Task: estimate the ωB97X-D3(BJ) result for gaseous CFBr⁻ (doublet, anion of: bromofluoromethylene).
Answer: harmonic wavenumber (mode 1 of 3 in ascending order) 189 cm-1, harmonic wavenumber (mode 2 of 3 in ascending order) 409 cm-1 and harmonic wavenumber (mode 3 of 3 in ascending order) 966 cm-1

Q: What does PBEsol give for the band of the N-H stretch of hydrogen-bonded NH2 bonded to two Si (the higher in wavenumber of 2 such; one mode per cell) at the reacting site before the step N-MoF5* + N2H4 → N-MoF4(NHNH2)* + HF (earlier: MoF6 binds at N-H and loses F as HF; one surface proton had also moved) on β-Si₃N₄(0001) with 6.0 NH₂/nm² and 6.0 NH/nm² (cell area 1.5 nm²) (remark: such values missed their lab check in r2SCAN+rVV10)?
A: The harmonic wavenumber is 2745 cm-1.

Q: What does r²SCAN+rVV10 give for the band of the symmetric C-H stretch of CH3 bonded to Si (one mode per cell) at the reacting site before the step SiH2CH3* → SiH* + CH4(g) (at two bonded surface atoms (Si-SiH2CH3 and Si-H)) on otherwise H-terminated Si(110) (cell area 1.3 nm²)?
A: The harmonic wavenumber is 3024 cm-1, the anharmonic wavenumber (Morse estimate) is 2896 cm-1 and the harmonic wavenumber with D in place of H is 2171 cm-1.

Q: What does r²SCAN+rVV10 give for the band of the bend of GeH bonded to three Ge (2 modes per cell) at the reacting site before the step O-H* + Hf(NMe2)4 → O-Hf(NMe2)3* + HNMe2 on Ge(100)-(2×1), with one OH and one H on each dimer, and every OH on the same side of the row (1.3 nm² cell)?
A: The harmonic wavenumber (intensity-weighted mean) is 548 cm-1 and the harmonic wavenumber with D in place of H is 391 cm-1.

Task: estimate the HSE06 at r²SCAN's lattice result for Ag on Zn's site next to interstitial H in wurtzite ZnO (P63mc) (charge 0, Cs symmetry, local vibrational mode: the 3rd highest of 4, a bend or wag of H across its bond to O).
Answer: harmonic wavenumber 728 cm-1

Task: estimate the PBEsol at r²SCAN's lattice result for Si on Ga's site next to interstitial O in InGaZnO4 (P2/m) (Ga and Zn ordered in rows, charge +1, C1 but nearly Cs symmetry, local vibrational mode: the 3rd highest of 4) (remark: its lab check passed, but had no case like this).
Answer: harmonic wavenumber 766 cm-1

Q: What does PBEsol at r²SCAN's lattice give for silicon-site boron next to silicon-site gallium in alpha-quartz SiO₂ (P3₂21, trigonal) (charge -1, C1 symmetry, local vibrational mode: the only one, in a phonon gap) (remark: its lab check passed, but had no case like this; may lie within the host's longitudinal optical band)?
A: The harmonic wavenumber is 874 cm-1.

Q: What does r2SCAN give for interstitial H next to interstitial O in α-Al2O3 (R-3c) (charge -1, C1 symmetry, local vibrational mode: the 5th highest of 5) (remark: its lab check passed, but had no case like this; may lie within the host's longitudinal optical band)?
A: The harmonic wavenumber is 902 cm-1 and the harmonic wavenumber (¹⁸O in place of ¹⁶O at the defect's O) is 895 cm-1.